DFT results

Crystal; System; Functional; Remark; Number of contacts per unit area between film N and electrode Ag atoms [per nm²]; d_min(N_film–Ag_electrode) [Å]; Average length of interfacial contacts between N atoms of the film and Ag atoms of the electrode [Å]; Number of contacts per unit area between film Al and electrode Ag atoms [per nm²]; d_min(Al_film–Ag_electrode) [Å]; Average length of interfacial contacts between Al atoms of the film and Ag atoms of the electrode [Å]
wurtzite AlN(0001) thin-film capacitor with its top and bottom Ag(110) electrodes shorted together; 8 cation planes thick, fcc Ag strained to fit the film, abrupt single-domain model, at the interface that the polarization points away from; r2SCAN+rVV10; "not checked against measurements; the electrode is strained by up to 7.0%; an electrode reconstructed"; 16.8; 2.23; 2.38; 16.8; 2.87; 2.99